Computed values

| Formula | Case | Functional | Remark | Result |
|---|---|---|---|---|
| WF6 adsorbed on bare amorphous HfO2 | coverage 0.84 per nm², intact | ωB97M-V//r2SCAN+rVV10 | not checked against measurements; one small patch, and a learned potential made the glass; at best metastable, as a reacted form is lower in r2SCAN+rVV10; a bond of the surface opens | adsorbate binding energy E$_{b}$ (more negative = stronger binding) -2.80 eV |
| Si3H8 adsorbed on Si-terminated C54-TiSi2(111) precovered with 10.3 CH3 per nm² | 1.36 nm² cell | r2SCAN+rVV10//rev-vdW-DF2 | the same calculation in rev-vdW-DF2 missed its lab check on clean surfaces; the surface itself rearranges; it may split as it lands; the layer has a lower arrangement that the search missed; may include a further rebuilding of the surface | adsorption energy ΔE$_{ads}$ (exothermic negative) -0.44 eV |